First-principles data

We ran transition-state theory on optB88-vdW//r2SCAN+rVV10 on the reaction Ru(tmm)(CO)3 → RuC7H6O3(CH3)* (in which the surface's Si-C bond parts, with what it took from the surface in brackets; Ru(tmm)(CO)3 = tricarbonyl(trimethylenemethane)ruthenium) on Si-CH3-terminated amorphous SiO2 (4.1 groups per nm²) (lateral cell area 1.45 nm², under 10 Pa of gas) (remark: r2SCAN+rVV10 missed its lab check on sticking probabilities; may include the release of crowding strain; one patch of a glass that a learned potential made; the saddle may be that of another motion; the slab may have a lower form; with estimated vibrations) and found that its common logarithm of the net per-site reaction rate in s⁻¹ at 150 °C, competition from other reactions ignored is -31.8, its common logarithm of the net per-site reaction rate in s⁻¹ at 250 °C, competition from other reactions ignored is -25.4, its common logarithm of the net per-site reaction rate in s⁻¹ at 350 °C, competition from other reactions ignored is -21.0 and its common logarithm of the net per-site reaction rate in s⁻¹ at 450 °C, competition from other reactions ignored is -17.8.